Simulation summary

* amorphous HfO2 bearing 6.7 fluorine atoms per square nanometer, reaction [C2H6N]* + MoO2Cl2 → Cl* + [C2H6N]MoO2Cl at a full inhibitor layer of (dimethylamino)trimethylsilane (bound by SiMe3(NMe2) + F* → C2H6N* + SiC3H9F; 2.5 per nm²), 1.19 nm² periodic slab, gas held at 10 Pa: transition-state theory on rev-vdW-DF2//r²SCAN+rVV10 (remark: not checked against measurements; from a constrained structure, not a true saddle; one patch of a glass that a learned potential made; the slab has a lower form; with estimated vibrations) log10(r_net / s⁻¹) per site at 250 °C, competing reactions neglected -3.0, log10(r_net / s⁻¹) per site at 400 °C, competing reactions neglected -2.5, log10(r_net / s⁻¹) per site at 550 °C, competing reactions neglected -2.2
* clean ruthenium (0001) surface, reaction [C3H5O]* + Ru(tmm)(CO)3 → [C3H5O]Ru(tmm)(CO)2* + CO (Ru(tmm)(CO)3 = tricarbonyl(trimethylenemethane)ruthenium) at a full inhibitor layer of acetone (bound by acetone → C3H5O* + ½ H2; 4.4 per nm²), less one molecule per cell,, 1.57 nm² periodic slab, gas held at 10 Pa: transition-state theory on rev-vdW-DF2//r²SCAN+rVV10 (remark: not checked against measurements; a lower path may exist; from a constrained structure, not a true saddle; the top may be a constrained point on the way into the layer; with estimated vibrations) log10[k(250 °C)/s⁻¹] for the adsorbed precursor state reacting 8.1
* dehydrated amorphous SiO2 with 1.4 free OH groups per nm² and strained, exposed Si atoms, reaction Ru(EtCp)2 → RuC14H17* + H* (Ru(EtCp)2 = bis(ethylcyclopentadienyl)ruthenium) at a full inhibitor layer of aniline (bound by aniline → C6H6N* + H*; 1.4 per nm²), less one molecule per cell,, simulation cell cross-section 1.45 nm²: r²SCAN+rVV10 (remark: not checked against measurements; an unconfirmed saddle; crowded by its periodic images; one patch of a glass that a learned potential made; the slab has a lower form) surface reaction barrier starting from the adsorbed state 0.66 eV
* bare TiN(100), Si2Cl6 adsorbed on a full inhibitor layer of aniline (bound by aniline → C6H6N* + ½ H2; 4.5 per nm²), 1.78 nm² cell: r²SCAN+rVV10 (remark: its electronic state is in doubt) shortest distance from the molecule's Cl to an inhibitor's H 2.83 Å, h(Si) of the precursor above the uppermost heavy atom of the unperturbed layer 3.8 Å, Bader charge of the adsorbate 0.00 e
* bare W(110), reaction Zr(NMe2)4 → Zr(NMe2)3* + NMe2* (Zr(NMe2)4 = tetrakis(dimethylamido)zirconium) at a full inhibitor layer of aniline (bound by aniline → C6H6N* + ½ H2; 2.7 per nm²), 1.48 nm² cell, gas at 10 Pa: transition-state theory on optB88-vdW//r²SCAN+rVV10 (remark: not checked against measurements; an unconfirmed saddle; with estimated vibrations) log10[k(250 °C)/s⁻¹] for the adsorbed precursor state reacting -11.7